## Al2SeSTe [Cc, monoclinic]
WC results
calculated band gap: 2.50 eV